Simulation summary

Eu3Lu4O9 (C2/m, no. 12) by r2SCAN (remark: the magnetic order is undecided) -> total magnetic moment per atom 0.00 Bohr magnetons per atom
Tl3BeF5 (Fm-3m, no. 225) by r2SCAN+rVV10 -> total magnetic moment per atom 0.00 Bohr magnetons per atom
CsBeCl3 (R-3c, no. 167) by r2SCAN+rVV10 -> ΔEf -1.93 eV per atom
Cs5Fe4S9 (Immm, no. 71) by r2SCAN -> volume 31.3 Å^3/atom
Hf2NiP (P21/m, no. 11) by r2SCAN -> shear modulus μ 104 GPa, Young's modulus (Y) 260 GPa
Cu2ZnTcO6 (P-1, no. 2) by r2SCAN+rVV10 -> maximum magnetic moment on an individual atom 0.65 μ_B, magnetization 0.10 T, Fermi-level spin polarization magnitude 100 %
double perovskite Pr2CoRuO6 by r2SCAN+U -> volume 12.4 Å^3/atom
LaAcCl6 (P-6) by HSE06 with spin-orbit coupling -> ΔEg (smallest vertical gap minus band gap, HSE06 with SOC) 0.00 eV, SOC-induced band gap narrowing (HSE06) 0.07 eV